1. an interstitial N2 molecule in amorphous InGaZnO4 (cooled at 270 K/ps), mean over sites beside voids, Fermi level at the conduction band minimum, against N2 gas: HSE06 (remark: a learned potential made the glass; not checked against measurements; without dispersion) defect formation energy, q = 0 0.83 eV
2. silanol-terminated SiO2(101) in the α-cristobalite structure, αOH = 4.9 OH/nm² (single silanols only), reaction O-SiMe3* + HfCl4 → O-HfCl3* + SiMe3Cl (inhibitor's displacement; following O-H* + SiMe3(NMe2) → O-SiMe3* + HNMe2; the grafted Si is bonded to one O of the surface), 1.63 nm² cell: transition-state theory on r2SCAN+rVV10 (remark: not checked against measurements) lg(k/s⁻¹), adsorbed state → TS, at 400 °C -3.2
3. wurtzite AlN with 16.7% Mg and 8.33% V on the cation sublattice, stress-free, one quasi-random Al36Mg8V4N48 cell: r2SCAN+rVV10 (remark: this method missed its lab check) basal-plane high-frequency permittivity ε∞,11, 3 ∥ c 4.89, ε∞,∥ 5.16
4. one Co adatom on unsupported graphene with one missing C atom, under 6% biaxial tension: r2SCAN+rVV10 (remark: not checked against measurements; leaving the opening costs more) penetration barrier through the sheet from the landing site 1.21 eV
5. the aqueous cleavage of the Si-O bond of Si(OH)3-OSi(OH)3 (a cluster model of SiO2) by water (helped by H2SO4), 3 further explicit waters, etchant at 1 mol/L, its parts already together, associative path: B3LYP-D4/C-PCM (remark: this method missed its lab check) Gibbs free energy increase at 25 °C between the two points that define the ωB97M-V barrier 73.8 kJ/mol
6. baddeleyite-type HfO2, defect pair of a C atom occupying an O lattice site and a F atom occupying an O lattice site, in its lowest form at each charge: DD-r2SCAN (remark: the pair may not be bound; not checked against measurements) Ω_rel for q = +4 with EF at the valence-band maximum -1.6 Å3, ΔV_rel (q = +4, EF = EC) 3.4 Å3
7. cubic diamond (C), N on a lattice site, charge -1, no free-carrier scattering, 1e20 defects/cm³: r2SCAN + T-matrix and Boltzmann transport (remark: this method missed its lab check on dopants that give free carriers) avg. phonon-defect scattering rate (ΔM only, f = 4 THz) 0.0012 ns⁻¹, avg. phonon-defect scattering rate (ΔM only, f = 6 THz) 0.0063 ns⁻¹, avg. phonon-defect scattering rate (ΔM only, f = 8 THz) 0.022 ns⁻¹, avg. phonon-defect scattering rate (ΔM only, f = 12 THz) 0.14 ns⁻¹, avg. phonon-defect scattering rate (ΔM only, f = 16 THz) 0.82 ns⁻¹, avg. phonon-defect scattering rate (ΔM only, f = 24 THz) 2.8 ns⁻¹
8. clean (100) surface of TiN, Al atom (bonded to 2 C and Cl, and to N of the surface) of intact adsorbed AlMe2Cl, coverage 0.86 per nm²: r2SCAN ΔSCF on r2SCAN+rVV10 geometries (remark: its lab check passed, but had no case like this; its calibration, in a metal, may not carry over) Al 2p3/2 core-level binding energy (CLBE, Fermi-level reference, aligned to one measured peak) 74.09 eV
9. Si0.5Ge0.5(100)(2×1) surface with one hydrogen atom bonded to each end of every dimer, C atom (in C2H5; bonded to 3 H and C) of reacted AlEt3 (split into C4H10Al (on Ge) and C2H5 (on Si)), coverage 0.82 per nm²: r2SCAN ΔSCF on r2SCAN+rVV10 geometries (remark: not checked against measurements; one random arrangement of the alloy; other products may be lower) C 1s chemical shift ΔEb against C with 3 H and one C as neighbours in a free triethylaluminium (TEAl) molecule -0.37 eV, initial-state part of the C 1s shift (relative to C bonded to 3 H and C in gaseous AlEt3) 1.13 eV, final-state (screening) part of the C 1s shift (relative to C bonded to 3 H and C in gaseous AlEt3) -1.50 eV
10. the gas-phase ion-pair formation e⁻ + GaCl2Br → GaClBr⁺ + Cl⁻ + e⁻: CCSD(T)//ωB97X-D3(BJ) (remark: not checked against measurements) 0 K thermochemical limit for the reaction 8.55 eV
11. the gas-phase ligand exchange NbBr5 + SiH2Cl2 → NbBr4Cl + SiH2BrCl: transition-state theory with Eckart tunneling on ωB97M-V//ωB97X-D3(BJ) (remark: not checked against measurements) log₁₀[k∞(100 °C)/(cm³ molec⁻¹ s⁻¹)] -25.3, log₁₀[k∞(200 °C)/(cm³ molec⁻¹ s⁻¹)] -23.2, log₁₀[k∞(300 °C)/(cm³ molec⁻¹ s⁻¹)] -21.8, log₁₀[k∞(400 °C)/(cm³ molec⁻¹ s⁻¹)] -20.7
12. single Ni vacancy at the mixed Al/Ni-terminated NiAl(110) surface (CsCl type), ideal cut: r2SCAN (remark: this method missed its lab check on pure metals' adatoms) migration barrier parallel to [001] 2.16 eV, diffusion activation energy Q = E_f + Em along [001], stoichiometric crystal at 300 °C 2.89 eV, hopping barrier across [001] 1.90 eV, effective diffusion barrier across [001], formation energy plus migration barrier, stoichiometric crystal at 300 °C 2.63 eV
13. AlOF in amorphous form, reaction Al* + 3 F* + 2 Si(CH3)3(OCH3)(g) → Al vacancy + AlF(OCH3)2(g) + 2 SiF(CH3)3(g) at a top Al atom (originally bonded to 4 F and 2 O), in a rebuilt form of the surface, 1.39 nm² cell: RPBE//r2SCAN+rVV10 (remark: r2SCAN+rVV10 missed its lab check on which materials etch; one site of one small amorphous model) net reaction energy per atom removed 2.88 eV
14. a-In–Ga–Zn–O with cation ratio In:Ga:Zn = 5:1:6, O atom (of a hydroxyl; neighbours Ga at 2.05 Å (which has 5 O), Zn at 2.12 Å (5 O), In at 2.22 Å (5 O); H at 0.984 Å; 0.98 Å from the defect) at interstitial H (charge +1; as a hydroxyl; nearest metals Zn at 2.6 Å, Ga at 2.7 Å, Zn at 2.8 Å, Zn at 2.8 Å and In at 2.9 Å): LAK with a full core hole on r2SCAN geometries (remark: such values missed their lab check; a learned potential made the glass) O K-edge XANES onset shift (same atom, with defect minus without) 2.55 eV, shift of the intensity-weighted mean energy of the O K-edge absorption vs. the same atom with the defect absent 0.92 eV
15. hydrolysis of the Si-Si bond in SiH2(OH)-Si(OH)3 (a cluster model of silicon) in aqueous solution, 3 further explicit waters, in pure water, associative path: LC-ωPBE-D3(BJ)/SMD//B3LYP-D4 (remark: this method missed its lab check; the change with temperature is unreliable) log10 k (Eyring, per bond, k in s⁻¹, 80 °C, pure water) -7.4, log10 k (Eyring, per bond, k in s⁻¹, 160 °C, pure water) -5.4
16. hydroxylated (-111) surface of monoclinic ZrO2 with 4.5 bridging OH groups per nm², N atom (in C11H24HfN3; bonded to 2 C and Hf; N-C 1.44 to 1.45 Å, N-Hf 2.04 Å) of reacted HfCp(NMe2)3 (turned into C11H24HfN3 (with H from the slab, on O)), coverage 0.75 per nm²: r2SCAN on r2SCAN+rVV10 geometries (remark: other products may be lower) ground-state QTAIM charge of N -1.27 e, Bader charge on N in the core-hole state, including the charge of the hole -1.20 e, Bader electron gain ΔN of the adsorbate in response to core ionization (overestimates the transferred charge) 0.12
17. SiC in P63mc, #186, (0001) double Shockley stacking fault (6,2), 4H polytype, Zhdanov numbers counted towards the Si face, with 10×10²⁰ free electrons per cm³: r2SCAN (remark: not checked against measurements) fault energy per unit area -200 mJ/m²
18. Cu_2 cluster on β-Si3N4(10-10) with 4.5 NH2 and 4.5 NH groups per nm², lowest form found, unreacted with the surface: r2SCAN+rVV10 (remark: this method missed its lab check; may include a change of the surface itself) Eb/n relative to isolated adatoms (positive = attractive) 0.97 eV, E_(N−1) + E1 − EN (adsorbed clusters and isolated adatom) 1.95 eV, energy per atom relative to the bulk metal 1.89 eV, cohesive energy per atom of the adsorbed cluster, including its bonding to the surface, vs. free atoms (positive = bound) 2.24 eV
19. clean GaAs(001)-c(4×4)α surface, reaction In(CH3)3(g) → In(CH3)2* + CH3* (dissociative adsorption; In(CH3)2 goes to the As atom and CH3 to the Ga atom) at the two atoms of one dimer (bare Ga and bare As), the dimer is the middle one of its block, 1.28 nm² cell: r2SCAN+rVV10 (remark: not checked against measurements) E_rxn (product vs. separated reactants) -1.88 eV
20. SiH3(NEt2) adsorbed on Si(100)-(2×1), with one H on each dimer atom, coverage 0.85 per nm², intact: r2SCAN+rVV10 q_ads (Bader, net) -0.01 e, adsorption-induced change in vacuum level, ΔE_vac -0.26 eV
21. acac ligand detachment from Rh(acac)3* to give Rh(acac)2* + acac* on Rh(111) with H preadsorbed at 5.1 × 10¹⁴ atoms/cm², 1.57 nm² cell, acac: acetylacetonate: r2SCAN+rVV10//rev-vdW-DF2 (remark: the same calculation in rev-vdW-DF2 missed its lab check on clean surfaces' barriers; the energy of spin polarization is rev-vdW-DF2's; any barrier to entering the layer is left out; DFT didn't follow the whole path; the slab's lower magnetic state isn't used) apparent activation energy relative to the gas-phase reactant -2.02 eV
22. CHCHCCO* dissociation into C2H2* and CCO* on Cu(111): optB88-vdW//rev-vdW-DF2 (remark: the same calculation in rev-vdW-DF2 missed its lab check) energy barrier for the surface reaction from the adsorbed initial state 1.27 eV
23. Ru(0001), with a quarter layer of O in hcp hollows (2×2), C atom (bonded to 3 H and C) of intact adsorbed butanal, coverage 0.99 per nm²: PBEsol ΔSCF on r2SCAN+rVV10 geometries (remark: not checked against measurements) core-level C 1s binding-energy shift (relative to C bonded to 3 H and C in gaseous butanal, after adding the adsorbate-free surface's work function) -1.00 eV
24. a-In–Ga–Zn–O with cation ratio In:Ga:Zn = 3:1:2, O atom (neighbours Zn at 2.08 Å (which has 4 O), In at 2.17 Å (5 O), In at 2.25 Å (6 O), In at 2.27 Å (6 O); 2.4 Å from the defect) at interstitial H (charge 0; as H on metal; nearest metals In at 2.4 Å, Zn at 2.7 Å, Zn at 2.8 Å, Zn at 3.0 Å and In at 3.1 Å): HSE06 on r2SCAN geometries (remark: a learned potential made the glass; the structure isn't a minimum in HSE06; this form is never the stable one in HSE06) ¹⁷O a_iso -24.6 MHz, ¹⁷O hyperfine principal value (smallest in magnitude) -13.2 MHz, intermediate-magnitude principal value of the ¹⁷O hyperfine tensor -13.4 MHz, ¹⁷O hyperfine principal value (largest in magnitude) -47.2 MHz